According to RPBE//rev-vdW-DF2, MoOF4* + Al* → MoOF3* + AlF* on Mo(110) (remark: this method puts whole depositions too far uphill) has a ΔE_rxn (species adsorbed separately) of -1.74 eV.
According to r2SCAN, C on O's site in alpha-Al2O3 [R-3c] (charge +2, atom: C with 2 O at 1.54 to 1.60 Å and 3 Al at 2.02 to 2.14 Å, part of the defect) has a ground-state partial charge on carbon from Bader analysis of -0.53 e.
At the r2SCAN on r2SCAN+rVV10 geometries level, an unsupported (100) nanosheet of 6 cation layers taken from cubic rock-salt AlN (Fm-3m) (no adsorbates) (remark: not checked against measurements) shows a surface energy γ (mean of both faces) of 1.54 J/m2, a total energy with respect to the bulk wurtzite structure (space group P63mc) of 591.3 meV per cation, an energy of the crystal that it was cut from relative to the bulk wurtzite (P63mc) phase of 331.0 meV per cation and a magnitude of the vacuum-level offset between the two faces of 0.01 eV.
At the LC-ωPBE-D3(BJ)/SMD//B3LYP-D4 level, the cleavage of the Si–O bond by aqueous HF2⁻ in the Si(OSiH3)2F-OSiH3 cluster model of SiO2 (explicit solvation by 3 further H2O, 1 mol dm⁻³ etchant, by an associative mechanism) (remark: this method missed its lab check) shows a relative Gibbs energy of the pre-reactive complex (25 °C, separated reactants as zero) of 26.2 kJ/mol, a G(TS1) − G(separated reactants) for Si–F formation at 25 °C of 46.0 kJ/mol, a relative Gibbs energy of intermediate 1 (adduct, 25 °C, separated reactants = 0) of 21.5 kJ/mol, a ΔG‡ of TS2 measured from the separated reactants at 25 °C (Si–F formation with 3 H transfers) of 55.0 kJ/mol, a Gibbs free energy of the second intermediate (adduct) relative to the separated reactants at 25 °C of 28.6 kJ/mol and a relative Gibbs energy of TS3 (Si-O scission, 25 °C, separated reactants = 0) of 38.0 kJ/mol.
According to RPBE, the coincidence interface of Cu(111) with Ti-terminated TiN(111) (4:3 coincidence cell, rotation angle 30°, TiN strained by -2.4% and -2.4%) (remark: not checked against measurements; an idealized interface) has a work of separation on the Cu side of the interface, with the Cu interfacial layer left behind of 2.13 J/m2.
At the r2SCAN level, fcc Cu(111) / ≈10 Å melt-quenched a-Ta3SiN2 / fcc Cu(111) (mean of 3 small samples, listed from the bottom up, close-packed rows parallel, the two leads twinned) (remark: this method missed its lab check; a learned potential made the glass) shows a rigid work of separation at the weakest rigid cut of 2.75 J/m2 and a relaxed W_sep, weakest rigid-cut plane of 2.40 J/m2.
According to HSE06, iron in place of indium plus added hydrogen close to where amorphous Al2O3 meets the (001) surface of bixbyite-phase In2O3 (in bixbyite In2O3, 3.7 Å from interface 1) (remark: one site in one model; shallow levels aren't counted) has a stable charge state across the band gap of bixbyite In2O3 of 1 e.
At the scalar-relativistic r2SCAN level, the magnesium–xenon neutral-atom pair in isolation (ΔE = E_pair − ΣE_atom, lowest electronic state identified) (remark: not checked against measurements) shows a two-body interaction energy at 1.8 Å separation of 9.530 eV, a two-body interaction energy at 2 Å separation of 5.255 eV, a two-body interaction energy at 2.2 Å separation of 3.002 eV, a two-body interaction energy at 2.4 Å separation of 1.783 eV, a two-body interaction energy at 2.6 Å separation of 1.092 eV and a two-body interaction energy at 2.8 Å separation of 0.682 eV.
At the HSE06 level, an O atom (bonded to 1 Ga at 1.91 Å, 1 In at 2.16 Å and 1 Hf at 2.27 Å; 2.9 Å from the defect's centre; 2.1 Å into the amorphous In3GaZn2O8 from the interface) at N on O's site with added H (charge 0; 2.4 Å into the amorphous In3GaZn2O8 from the interface) in a stack of a-HfO2/a-In3GaZn2O8 stack (remark: one small model of the interface; a lower structure may be missing) shows a ground-state intrinsic atomic orbital (IAO) charge on the oxygen atom of -0.85 e.
At the r2SCAN-D4/SMD//B3LYP-D4 level, the aqueous-phase reaction between H2O and GeH(OH)(GeH3)2 forming GeH4 and GeH(OH)2(GeH3) (in pure water, 1 M undissociated molecules, continuum solvation only) (remark: checked against only a few measurements) shows a Gibbs free energy of reaction at 25 °C of -17.4 kJ/mol.
At the HSE06 on r2SCAN+rVV10 geometries level, a substrate-free Hf0.5Zr0.5O2 film 6 cation layers thick, cut parallel to the (001) plane of the monoclinic P21/c crystal (alternately stacked Hf and Zr planes, 2 F replacing one O at a coverage of 1 substitution(s) per 27 Å² cell on each face) (remark: not checked against measurements) shows a surface energy γ (mean of both faces, relative to the crystal and free HF and H2O at 0 K) of -0.06 J/m2, a total energy referenced to the monoclinic (P21/c) bulk crystal and isolated HF and H2O at T = 0 K of -17.2 meV per cation, a ΔE_bulk of the parent phase relative to the m-phase (P21/c) of 0.1 meV per cation, a substitution energy per O replaced with 2 F, relative to the clean slab, with HF as reactant and H2O as by-product (negative if exothermic) of -2.662 eV, a magnitude of the vacuum-level offset between the two faces of 0.08 eV and an ionisation energy change ΔIE from the bare film (bulk band-edge reference, two-face average) of 0.05 eV.
According to ωB97X-D3(BJ), gaseous SiH2(NEtMe)⁺ (singlet, cation of: (ethylmethylamido)dihydridosilicon) has a zero-point energy correction of 3.532 eV.
At the PBEsol ΔSCF on r2SCAN+rVV10 geometries level, a surface Hf atom (bonded to 3 O and 4 F, and to N of the adsorbate; 2.7 Å below the adsorbate-free surface's top heavy atom) beside intact adsorbed aniline on a-HfO2 (6.7 F/nm²) (surface coverage 0.84 nm⁻²) (remark: its lab check passed, but had no case like this; one small patch, and a learned potential made the glass; the surface is metastable, as it has a lower form; less sure for a transition metal in a compound) shows a XPS chemical shift of Hf 4f7/2 from the substrate component of 0.71 eV.
At the r2SCAN+rVV10 level, HF-adsorbed α-quartz SiO2(0001) (1.4 molecules/nm², initially bare with Si–O–Si termination) (1.44 nm² surface cell) (remark: a rebuilt layer, which a real surface needn't reach) shows a mean atoms-in-molecules (AIM) charge by Bader partitioning for added F with Si coordination number 1 of -0.86 e and an average F–Si bond length of added F bonded to 1 Si of 1.566 Å.
At the r2SCAN level, an O atom (neighbours Ga at 1.87 Å (which has 4 O), Zn at 1.95 Å (3 O), Zn at 2.05 Å (4 O), In at 2.38 Å (6 O); 3.64 Å from the defect) at an O vacancy holding one H (charge -1; as H on metal; the missing O was bonded to 1 Ga and 2 Zn; nearest metals Ga at 1.8 Å, Zn at 2.1 Å, Zn at 2.6 Å, In at 2.9 Å and Ga at 3.1 Å) in low-density a-InGaZnO4 (ρ = 5.53 g/cm³) (remark: not checked against measurements; a learned potential made the glass; the structure isn't a minimum in HSE06; it may ionize in a larger cell; metals trap two of the electrons, and in HSE06 such forms are almost never as stable as charge +1; includes a lasting rearrangement of the glass; without the cell's charged background, about 0.2 eV higher per unit of positive charge; with the core hole its sign may differ) shows an initial-state O 1s core-level binding energy shift relative to the O average in the defect-free film of 0.40 eV and a defect-induced initial-state shift in the O 1s binding energy of the same atom of 0.39 eV.
At the r2SCAN level, an O vacancy near the interface of SiO2 on Si(001) (model 2) (5.2 Å into the amorphous SiO2 from interface 1, at a site bonded to 2 Si) (remark: one site in one model; one charge is only metastable; the same calculation in HSE06 missed its lab check) shows an energy of the +2/0 charge transition level above the valence-band maximum of silicon of -0.87 eV and an energy of the +1/0 charge transition level above the valence-band maximum of silicon of -1.92 eV.